HSE06 ΔSCF on r²SCAN+rVV10 geometries gives a surface Hf atom (bonded to 6 O, and to C of the adsorbate; 3.1 Å below the adsorbate-free surface's top heavy atom; one of 2 alike) beside intact adsorbed CH2 on amorphous HfO2 with 6.7 OH per nm² (coverage 0.84 per nm²) (remark: its lab check passed, but had no case like this; one small patch, and a learned potential made the glass; at best metastable, as a reacted form is lower; a bond of the surface opens; less sure for a transition metal in a compound) a Hf 4f7/2 binding energy shift relative to the substrate peak of 0.22 eV.